DFT results

one excess H2O in molecular or dissociated (2 OH) form in a-InGaZnO₄ generated by melt quenching at 3 K/ps, at a site beside a void where it rests at charge 0 as two hydroxyls, with O bonded to In at 2.20 Å, In at 2.29 Å, In at 2.44 Å, and O bonded to Ga at 1.91 Å, Zn at 1.98 Å by r2SCAN (remark: a learned potential made the glass; not checked against measurements, and a related check on crystals missed; one site in one model) => energy as two hydroxyls less that as the whole molecule -0.49 eV